1. tetragonal Nb4C2N [I4/mmm]: r2SCAN formation energy -0.8 eV per atom
2. TiGe [Fm-3m]: r2SCAN formation energy -0.5 eV per atom
3. orthorhombic B2ONH [Pnma]: r2SCAN+rVV10 formation energy -1.4 eV per atom
4. monoclinic Cs2Zn2O3 [C2/m]: HSE06 formation energy -1.2 eV per atom